Computed values

[r2SCAN+rVV10] HgAuBr4 (space group No. 15): effective mass of electrons in the layer plane = 5.8 m_0, electron DOS effective mass = 7.3 m_0, effective density of states at the conduction band edge at 300 K = 4.9e+20 cm⁻³, spacing of the two lowest conduction bands in the spin channel of the CBM = 0.00 eV, hole effective mass = 2.5 m_0, in-plane hole mass = 3.7 m_0
[r2SCAN+U+rVV10] FeF4 (iron tetrafluoride) (space group No. 14): effective mass of electrons in the layer plane = 2.6 m_0, electron DOS effective mass = 4.8 m_0, effective density of states at the conduction band edge at 300 K = 2.7e+20 cm⁻³, spacing of the two lowest conduction bands in the spin channel of the CBM = 0.00 eV, hole effective mass = 6.8 m_0, in-plane hole mass = 4.6 m_0
[r2SCAN+rVV10] NaBC6H3F5 (space group P21): effective mass of electrons in the layer plane = 0.68 m_0, electron DOS effective mass = 0.71 m_0, effective density of states at the conduction band edge at 300 K = 1.5e+19 cm⁻³, E_CB2 − E_CB1 = 0.49 eV, hole effective mass = 4.5 m_0, in-plane hole mass = 3.3 m_0
[r2SCAN+rVV10] AgS3Br (space group No. 2): effective mass of electrons in the layer plane = 0.64 m_0, electron DOS effective mass = 1.6 m_0, effective density of states at the conduction band edge at 300 K = 5.1e+19 cm⁻³, E_CB2 − E_CB1 = 1.31 eV, hole effective mass = 1.6 m_0, in-plane hole mass = 1.1 m_0
[r2SCAN+rVV10] Mg(H2PO4)2·2H2O (space group No. 14): effective mass of electrons in the layer plane = 0.50 m_0, electron DOS effective mass = 0.50 m_0, effective density of states at the conduction band edge at 300 K = 8.8e+18 cm⁻³, E_CB2 − E_CB1 = 1.48 eV, hole effective mass = 16 m_0, in-plane hole mass = 16 m_0
[r2SCAN+rVV10] LiICl6 (space group No. 12): effective mass of electrons in the layer plane = 0.84 m_0, electron DOS effective mass = 2.7 m_0, effective density of states at the conduction band edge at 300 K = 1.1e+20 cm⁻³, E_CB2 − E_CB1 = 0.51 eV, hole effective mass = 2.3 m_0, in-plane hole mass = 1.8 m_0
[r2SCAN+rVV10] AsS2 (space group No. 12): effective mass of electrons in the layer plane = 0.36 m_0, electron DOS effective mass = 1.4 m_0, effective density of states at the conduction band edge at 300 K = 4e+19 cm⁻³, E_CB2 − E_CB1 = 0.13 eV, hole effective mass = 0.34 m_0, in-plane hole mass = 0.23 m_0
[r2SCAN+U+rVV10] CaVBr4 (space group C2/m): effective mass of electrons in the layer plane = 2.4 m_0, electron DOS effective mass = 9.8 m_0, effective density of states at the conduction band edge at 300 K = 7.6e+20 cm⁻³, spacing of the two lowest conduction bands in the spin channel of the CBM = 0.03 eV, hole effective mass = 6.3 m_0, in-plane hole mass = 5.9 m_0
[r2SCAN+rVV10] BaSnI4 (space group No. 12): effective mass of electrons in the layer plane = 0.38 m_0, electron DOS effective mass = 0.68 m_0, effective density of states at the conduction band edge at 300 K = 1.4e+19 cm⁻³, E_CB2 − E_CB1 = 0.82 eV, hole effective mass = 1.1 m_0, in-plane hole mass = 0.96 m_0
[r2SCAN+U+rVV10] Mn2BrF3 (space group No. 164): effective mass of electrons in the layer plane = 0.44 m_0, electron DOS effective mass = 0.27 m_0, effective density of states at the conduction band edge at 300 K = 3.6e+18 cm⁻³, spacing of the two lowest conduction bands in the spin channel of the CBM = 2.60 eV, exchange splitting between the conduction band minima of the two spin channels = 0.58 eV, hole effective mass = 3.8 m_0
[r2SCAN+rVV10] KCaAsO4·8H2O (space group Amm2): effective mass of electrons in the layer plane = 0.55 m_0, electron DOS effective mass = 0.55 m_0, effective density of states at the conduction band edge at 300 K = 1e+19 cm⁻³, E_CB2 − E_CB1 = 2.58 eV, hole effective mass = 9.9 m_0, in-plane hole mass = 7.3 m_0
[r2SCAN+rVV10] β-Zn2(SeO3)Cl2: effective mass of electrons in the layer plane = 2.6 m_0, electron DOS effective mass = 2.8 m_0, effective density of states at the conduction band edge at 300 K = 1.2e+20 cm⁻³, E_CB2 − E_CB1 = 0.11 eV, hole effective mass = 4.2 m_0, in-plane hole mass = 4.9 m_0
[r2SCAN+rVV10] Tl2CN2 (thallium carbodiimide) (space group No. 2): effective mass of electrons in the layer plane = 0.60 m_0, electron DOS effective mass = 1.2 m_0, effective density of states at the conduction band edge at 300 K = 3.2e+19 cm⁻³, E_CB2 − E_CB1 = 0.24 eV, hole effective mass = 0.72 m_0, in-plane hole mass = 0.70 m_0
[r2SCAN+rVV10] ZrGeTe3Se (space group Cmc21): effective mass of electrons in the layer plane = 0.46 m_0, electron DOS effective mass = 0.97 m_0, effective density of states at the conduction band edge at 300 K = 2.4e+19 cm⁻³, E_CB2 − E_CB1 = 0.00 eV, hole effective mass = 0.62 m_0, in-plane hole mass = 0.62 m_0
[r2SCAN+rVV10] KNH2SeO3 (space group No. 14): effective mass of electrons in the layer plane = 0.61 m_0, electron DOS effective mass = 0.58 m_0, effective density of states at the conduction band edge at 300 K = 1.1e+19 cm⁻³, E_CB2 − E_CB1 = 1.15 eV, hole effective mass = 15 m_0, in-plane hole mass = 14 m_0
[r2SCAN+rVV10] C3H10N9NaO5 (space group No. 7): effective mass of electrons in the layer plane = 13 m_0, electron DOS effective mass = 12 m_0, effective density of states at the conduction band edge at 300 K = 9.9e+20 cm⁻³, E_CB2 − E_CB1 = 0.00 eV, hole effective mass = 8.5 m_0, in-plane hole mass = 7.1 m_0